r2SCAN+rVV10 predicts that the band of the symmetric N-H stretch of hydrogen-bonded NH2 bonded to Si (2 modes per cell) at the reacting site before the step N-H* + SiMe3(NMe2) → N-SiMe3* + HNMe2 on β-Si3N4(10-10) with NH2 and NH coverages of 4.5 and 4.5 nm⁻² (supercell cross-section 1.3 nm²) (remark: such values missed their lab check in r2SCAN+rVV10) has an intensity-weighted mean harmonic frequency of 3424 1/cm and a harmonic wavenumber with deuterium substituted for hydrogen of 2480 1/cm.

r2SCAN on r2SCAN+rVV10 geometries gives a C atom (bonded to 3 H and N; C-N 1.52 Å) of intact adsorbed SiMe3(NMe2) on AlN(0001) surface with three F atoms per four surface Al atoms (areal coverage of 1.00 per square nanometer) (remark: the slab has an unscreened polarization field; a bond of the surface opens) a Q_Bader of C (ground state) of 0.17 e, a C Bader charge (core-hole state, incl. hole charge) of -0.83 e and a change in adsorbate Bader electron population from the ground state to the core-hole state (overestimates electron transfer) of 0.12.

hybrid DFT (HSE06) predicts that B on Si's site next to a vacancy of N in Si2N2O (space group Cmc21) (in its lowest form at each charge) (remark: the pair may not be bound; not checked against measurements) has a lowest eigenvalue of the elastic dipole tensor in charge state -2, with the Fermi level at the VBM (positive for lattice expansion) of -5.4 eV, an intermediate principal value of the elastic dipole tensor (positive = expansive) for charge state -2, Fermi level at the VBM of 6.2 eV and a maximum principal elastic dipole, charge -2, EF − E_VBM = 0 (positive for expansion) of 10.9 eV.

DFT (r2SCAN) predicts that an O atom (bonded to 1 In, 1 Ga and 2 Zn; 2.64 Å from the defect) at an O vacancy with one H 3.4 Å away (charge -1; as H on metal; the missing O was bonded to 2 Ga and 2 Zn; the metals nearest to the vacant site are Zn at 1.3 Å, Zn at 1.6 Å, Ga at 2.3 Å, In at 2.8 Å and Ga at 3.2 Å) in InGaZnO4 quenched into the amorphous state at 3 K ps⁻¹ (remark: not checked against measurements; a learned potential made the glass; it may ionize in a larger cell; metals trap two of the electrons, and in HSE06 such forms are almost never as stable as charge +1; without the cell's charged background, about 0.2 eV higher per unit of positive charge; with the core hole its sign may differ) has an initial-state O 1s binding energy relative to the average for oxygen in the defect-free film of 0.05 eV and an initial-state O 1s core-level binding energy shift relative to the same atom in the defect-free structure of -0.11 eV.

hybrid DFT (HSE06) predicts that V_Ga near the interface of Al2SiO5 with the (0001) face of GaN (3.5 Å into the GaN from interface 1 (Ga-face (0001) GaN against Al2SiO5), site bonded to 4 N) (remark: one site in one model; this method missed its lab check) has an isotropic 14N hyperfine splitting constant of the atom bearing the most spin density, in the -2 charge state of 38.7 MHz.

HSE06-D3(BJ)//r2SCAN+rVV10 gives the reaction OH* + H* → H2O(g) (recombinative desorption) at an adatom and the nearest rest atom (N-H and Ga-OH) on GaN(0001)-2x2 (N adatoms, otherwise H-covered) (periodic surface cell, 1.05 nm²) (remark: r2SCAN+rVV10 missed its lab check on barriers; other bonds change too; the saddle may be that of another motion) an Ea,rev (from adsorbed products) of 2.66 eV and an Ea,overall incl. desorption (largest energy increase from any state to a later one) of 3.57 eV.

DFT (r2SCAN) gives an In atom (bonded to 6 O at 2.12 to 2.28 Å) in a-In-Zn-O (cation ratio In:Zn = 2:1) (pristine structure from quench run 4) (remark: such values missed their lab check, which had only other elements; a learned potential made the glass) a ¹¹⁵In quadrupolar coupling constant C_Q of 134 MHz and a quadrupole asymmetry parameter η of 0.51.

hybrid DFT (HSE06) predicts that the Li-H pair (Li_Ga–H_i) in beta-Ga2O3 (charge 0, spin 1/2, on the Ga site with 4 O at a mean 1.84 Å, about C1 symmetry, nucleus: Ga with 4 O at 1.82 to 1.89 Å, 1.89 Å from the atom with the most spin) has an integrated spin magnetization in the atom's Voronoi volume of -0.006 electrons, a net s-electron spin within the atom's projector augmented-wave sphere of -0.005 electrons, an integrated p spin density inside the atomic PAW sphere of -0.010 electrons and a d-projected spin magnetization within the atom's PAW sphere of 0.005 electrons.

RPBE//rev-vdW-DF2 predicts that the reaction Al(N(CH3)2)(Me-amd)* → Al(Me-amd)* + N(CH3)2* on Al/Cu-terminated θ-CuAl2(101) (Me-amd: N,N'-dimethylacetamidinate) (remark: this method puts whole depositions too far uphill) has a ΔrE for separately adsorbed species of 0.40 eV.

PBEsol on r2SCAN+rVV10 geometries predicts that the Mo(110)/w-Al0.67Sc0.33N(0001)/Mo(110) capacitor in short circuit (8 cation planes thick, ordered alloy with zigzag chains of the rarer cation, bcc Mo strained to fit the film, single domain, with Ga in place of all the outermost cations at its top interface, polarized away from the top interface) (remark: not checked against measurements; an interface reacted) has a ΔΦBn (top interface, vs. stoichiometric interface) of -0.38 eV.

DD-PBE0 on HSE06 geometries gives a Ga-on-Mg substitution (Ga_Mg) in MgO (charge 0, spin 1/2, about Oh symmetry, nucleus: Mg with 6 O at 2.06 to 2.11 Å, 4.24 Å from the atom with the most spin, mean of 6 alike) (remark: this charge is never the stable one; the isotropic part lacks core polarization) an isotropic hyperfine constant a(²⁵Mg) of -6.48 MHz and a b(²⁵Mg) = (A∥ − a)/2 of -0.33 MHz.

rev-vdW-DF2 gives the TS for inward diffusion of H at Ru(10-10) (10.1 hydrogen atoms per square nanometre adsorbed (7 per cell), the most weakly bound one between its most stable site up to 2.15 Å deep and its most stable site 2.15 to 4.3 Å deep, the others staying on the surface) (remark: the saddle leads to a state with another adatom moved) a Δz of H from the topmost clean-surface atoms (positive outward) of -2.41 Å, a H–Ru NN distance of 1.67 Å, a r(H···H) to the closest other H in the layer of 4.01 Å and a Bader effective charge of H of -0.19 e.